First-principles data

| crystal | space group | case | theory | remark | result |
|---|---|---|---|---|---|
| O<sub>8</sub>Ti<sub>3</sub>Zr | P-4m2, No. 115 | -3.6% biaxial strain in the (110) plane | rev-vdW-DF2 | doubtful | directionally averaged hole effective mass (harmonic mean) 1.825 m₀ |
| Fe<sub>2</sub>O<sub>9</sub>Sr<sub>3</sub>Te | P-3m1, No. 164 | - | PBE+U | - | E<sub>f</sub> -2.41 eV per atom |